Computed values

1. alpha-GaN, F–Fe defect pair (F(i)–Fe(Ga)), charge -1, spin 5/2, about Cs symmetry, nucleus: Ga with 4 N at 1.94 to 1.96 Å, 3.2 Å from the atom with the most spin, mean of 3 alike: DD-PBE0 on HSE06 geometries ⁶⁹Ga quadrupole coupling constant -2.85 MHz, Voronoi spin population of the atom 0.009 electrons